DFT results

DFT (PBE) run on Mo, (110) film, about 9 Å thick, with Nb for the outermost Mo finished: D(E) averaged from about 0.2 eV below to about 0.2 eV above EF = 0.740 states/eV per atom
DFT (PBE) run on TiCrP [P6̄2m], (101̄0) surface plane, 11.1 Å thin film (remark: doubtful) finished: D(E) averaged from about 0.2 eV below to about 0.2 eV above EF = 0.815 states/eV per atom
r2SCAN meta-GGA run on Ta2V3CN4 [I4/mmm], (110) surface, 8.4 Å film finished: D(E) averaged from about 0.2 eV below to about 0.2 eV above EF = 0.558 states/eV per atom
DFT (PBE) run on RuNiGe₄ [R3̄m] finished: D(E) averaged from about 0.2 eV below to about 0.2 eV above EF = 0.479 states/eV per atom
DFT-LDA run on NiCuAl2 [P4/mmm] finished: D(E) averaged from about 0.2 eV below to about 0.2 eV above EF = 0.216 states/eV per atom, Fermi velocity averaged over the Fermi surface = 9.012 10⁵ m/s
rev-vdW-DF2 run on niobium diselenide [P6₃/mmc], two-dimensional structure, 3-layer slab finished: D(E) averaged from about 0.2 eV below to about 0.2 eV above EF = 0.632 states/eV per atom
DFT (PBE) run on CuNi3Sn2 [Immm], (001) surface, 19.1 Å film finished: D(E) averaged from about 0.2 eV below to about 0.2 eV above EF = 0.667 states/eV per atom
DFT-LDA run on VSnS2Se2 [Pm], sheet, 2 layers finished: D(E) averaged from about 0.2 eV below to about 0.2 eV above EF = 0.506 states/eV per atom
DFT-LDA run on Au2Al, (110) film, about 9 Å thick, with Be for the outermost Al (remark: doubtful) finished: D(E) averaged from about 0.2 eV below to about 0.2 eV above EF = 0.309 states/eV per atom
DFT (PBEsol) run on VPt₃ [Pm3̄m] finished: D(E) averaged from about 0.2 eV below to about 0.2 eV above EF = 1.070 states/eV per atom, spin polarisation in the vicinity of the Fermi level = 73.11 %, maximum local spin moment = 1.377 μB; vs measured: VPt3 (phase not stated): ordered moment 1 μB (for V, 1.7 K, atomically ordered)
DFT (PBE) run on tantalum metal [Im3̄m], (110) surface plane, 11.7 Å thin film finished: D(E) averaged from about 0.2 eV below to about 0.2 eV above EF = 1.360 states/eV per atom
DFT-LDA run on CuSnO₂ [P4mm] (remark: doubtful: it relaxed to a cell whose proportions differ from the given one's by over 8%) finished: D(E) averaged from about 0.2 eV below to about 0.2 eV above EF = 0.469 states/eV per atom, Fermi velocity averaged over the Fermi surface = 3.367 10⁵ m/s